According to DFT-r2SCAN, ReRh in Pmma has a root-mean-square Fermi velocity of 5.52 10⁵ m/s, a plasma frequency along a of 5.54 eV, a plasma frequency along b of 7.06 eV and a plasma frequency along c of 4.28 eV.
According to DFT-r2SCAN, rhodium aluminide (RhAl) in Pnma has a root-mean-square Fermi velocity of 6.45 10⁵ m/s, a plasma frequency along a of 4.63 eV, a plasma frequency along b of 5.90 eV and a plasma frequency along c of 4.97 eV.
According to DFT-r2SCAN, HfNi in Pnma has a root-mean-square Fermi velocity of 3.37 10⁵ m/s, a plasma frequency along a of 3.22 eV, a plasma frequency along b of 3.11 eV and a plasma frequency along c of 3.60 eV.
According to DFT-r2SCAN, Al3CuTaW in P63mc has a root-mean-square Fermi velocity of 4.85 10⁵ m/s, a plasma frequency along a of 3.27 eV, a plasma frequency along b of 3.27 eV and a plasma frequency along c of 3.20 eV.
According to DFT-r2SCAN, AcAl4 in I4/mmm has a root-mean-square Fermi velocity of 7.28 10⁵ m/s, a plasma frequency along a of 5.10 eV, a plasma frequency along b of 5.10 eV and a plasma frequency along c of 4.29 eV.
At the DFT-r2SCAN level, Co4Mn3Si in I4/mmm shows a root-mean-square Fermi velocity of 2.47 10⁵ m/s, a plasma frequency along a of 2.78 eV, a plasma frequency along b of 2.78 eV and a plasma frequency along c of 2.94 eV.
According to DFT-r2SCAN, HfTiAl2 in I4/mmm has a root-mean-square Fermi velocity of 4.16 10⁵ m/s, a plasma frequency along a of 4.19 eV, a plasma frequency along b of 4.19 eV and a plasma frequency along c of 4.10 eV.
At the DFT-r2SCAN level, Ru5Al7Si in I4mm shows a root-mean-square Fermi velocity of 4.46 10⁵ m/s, a plasma frequency along a of 3.08 eV, a plasma frequency along b of 3.08 eV and a plasma frequency along c of 1.01 eV.
According to DFT-r2SCAN, CoTa in Pm-3m has a root-mean-square Fermi velocity of 5.17 10⁵ m/s, a plasma frequency along a of 3.66 eV, a plasma frequency along b of 3.66 eV and a plasma frequency along c of 3.66 eV.
At the DFT-r2SCAN level, beta-nickel monoaluminide shows a root-mean-square Fermi velocity of 7.84 10⁵ m/s, a plasma frequency along a of 7.35 eV, a plasma frequency along b of 7.35 eV and a plasma frequency along c of 7.35 eV.
At the DFT-r2SCAN level, Al9Ba2 in R-3c shows a root-mean-square Fermi velocity of 6.72 10⁵ m/s, a plasma frequency along a of 2.95 eV, a plasma frequency along b of 2.95 eV and a plasma frequency along c of 4.67 eV.
According to DFT-r2SCAN, Ir2W in Pbcm has a root-mean-square Fermi velocity of 3.17 10⁵ m/s, a plasma frequency along a of 3.02 eV, a plasma frequency along b of 3.59 eV and a plasma frequency along c of 2.70 eV.
According to DFT-r2SCAN, iron monoaluminide (FeAl) in R-3m has a root-mean-square Fermi velocity of 2.94 10⁵ m/s, a plasma frequency along a of 3.29 eV, a plasma frequency along b of 3.29 eV and a plasma frequency along c of 3.26 eV.
According to DFT-r2SCAN, L12 titanium trialuminide in Pm-3m has a root-mean-square Fermi velocity of 6.37 10⁵ m/s, a plasma frequency along a of 6.05 eV, a plasma frequency along b of 6.05 eV and a plasma frequency along c of 6.05 eV.
At the DFT-r2SCAN level, Al3CuHfSc in P-3m1 shows a root-mean-square Fermi velocity of 3.07 10⁵ m/s, a plasma frequency along a of 2.73 eV, a plasma frequency along b of 2.73 eV and a plasma frequency along c of 2.19 eV.
At the DFT-r2SCAN level, Ta2NiCuAl2 in C2/m shows a root-mean-square Fermi velocity of 3.17 10⁵ m/s, a plasma frequency along a of 3.39 eV, a plasma frequency along b of 3.44 eV and a plasma frequency along c of 3.66 eV.